Compound; Space group; Functional; Resistivity ρ at 300 K [μΩ·cm]
Hf4CN3; P4/mmm; GGA-PBEsol; 13.4
RuCu3; Cmmm, no. 65; r²SCAN; 6.2